Computed values

barium cerate (space group Imma) by r²SCAN => ρ_calc 6.30 g/cm^3, ΔE vs. competing phases -38 meV atom⁻¹, atomization energy per atom 6.33 eV/atom; vs experimental value: BaCeO3 (tetragonal perovskite): density 6.363 g/cm³ (theoretical density)
NaN3 (space group R-3m) by r²SCAN => ρ_calc 1.88 g/cm^3, ΔE vs. competing phases -18 meV atom⁻¹, atomization energy per atom 3.99 eV/atom; vs experimental value: density 1.846 g/cm³ (hexagonal, 293 K)
Na2LiGa3I12 (space group I-4) by r2SCAN+rVV10 => ρ_calc 3.94 g/cm^3, ΔE vs. competing phases 33 meV atom⁻¹, atomization energy per atom 2.52 eV/atom
Mg6AuGa2 (space group P-6) by r²SCAN => ρ_calc 4.57 g/cm^3, ΔE vs. competing phases 16 meV atom⁻¹, atomization energy per atom 2.42 eV/atom, N(EF) 0.34 per eV per atom
CaPdSi (space group P2_1/c) by r2SCAN+rVV10 => ρ_calc 5.00 g/cm^3, ΔE vs. competing phases 6 meV atom⁻¹, atomization energy per atom 4.64 eV/atom, N(EF) 0.38 per eV per atom
SrRh2Ga2 (space group I4/mmm) by GGA-PBE => ρ_calc 7.28 g/cm^3, ΔE vs. competing phases 9 meV atom⁻¹, atomization energy per atom 4.34 eV/atom, N(EF) 0.32 per eV per atom
BaMg2Al3 (space group P6/mmm) by GGA-PBEsol => ρ_calc 3.17 g/cm^3, N(EF) 0.46 per eV per atom
CsSb2F7 (space group C2), no spin by r²SCAN => ρ_calc 4.22 g/cm^3, atomization energy per atom 3.83 eV/atom
ScTiRhPd (space group F-43m) by GGA-PBEsol => ρ_calc 7.94 g/cm^3, N(EF) 1.06 per eV per atom
LaNiGe (space group P63/mmc) by r²SCAN => ρ_calc 7.04 g/cm^3, ΔE vs. competing phases 18 meV atom⁻¹, atomization energy per atom 4.90 eV/atom, N(EF) 1.07 per eV per atom
Ba3CdN (space group P6_3/mmc) by GGA-PBEsol => ρ_calc 5.18 g/cm^3, N(EF) 0.96 per eV per atom
scandium diboride (space group I4_1/amd) by r²SCAN => ρ_calc 3.68 g/cm^3, ΔE vs. competing phases 121 meV atom⁻¹, atomization energy per atom 6.25 eV/atom, N(EF) 0.30 per eV per atom; vs experimental value: ScB2 (hexagonal, P6/mmm): density 3.67 g/cm³ (theoretical density)
Ni3MnO4 (space group R-3m) by r2SCAN+U => ρ_calc 6.40 g/cm^3
LaLuSc2O6 (space group Pmn2_1) by r²SCAN => ρ_calc 6.57 g/cm^3, atomization energy per atom 7.15 eV/atom
Mg4Pt4Ga (space group I4/mmm) by GGA-PBE => ρ_calc 10.75 g/cm^3, ΔE vs. competing phases 106 meV atom⁻¹, atomization energy per atom 4.12 eV/atom, N(EF) 0.31 per eV per atom
Dy2CoAs2 (space group P63/mmc) by r²SCAN => ρ_calc 8.68 g/cm^3, ΔE vs. competing phases 205 meV atom⁻¹, N(EF) 0.26 per eV per atom